Simulation summary

formula  space group  case  theory  result
BeCdSi2As4  I-4, #82  -  strained cells' stresses (r2SCAN)  longitudinal modulus, as AMSET was given it 136 GPa
Fe7O4(PO4)4  P-1, #2  gap: HSE06, wavelength: 589, thickness: 200  r2SCAN+U with independent particles and HSE06's gap, at long wavelengths  long-wave refractive index by independent particles 2.05; long-wave birefringence by independent particles 0.311
AgPd2Se3  P-3m1, #164  -  DFT-r2SCAN  bulk modulus 62 GPa
Ba3ThSe7  Imm2, #44  -  r2SCAN+rVV10  shear modulus 21 GPa; Young's modulus 55 GPa
Sr3PuO6  R-3, #148  -  Meep, on r2SCAN with the gap of HSE06  wire-grid extinction ratio at 248 nm 6.8 dB; wire-grid transmittance at 248 nm 75 %
Sr2ZnGe2O7  P-421m  -  DFT-r2SCAN  bulk modulus 87 GPa
ScCuIn2  Cmcm, #63  -  r2SCAN+rVV10  volume 19.4 Å³/atom
Hf8C3N2  C2/m, #12  -  DFT-r2SCAN  ratio of the second-greatest to the greatest of the three principal plasma energies 0.86; share of sunlight that a flat surface absorbs 48 %; transmittance of daylight through a film 200 nm thick 0.00 %; plasmonic quality −ε1/ε2 at 555 nm 0.00; reflectance at 555 nm 49 %; contrast of the reflectance between polarisations at 555 nm 2 points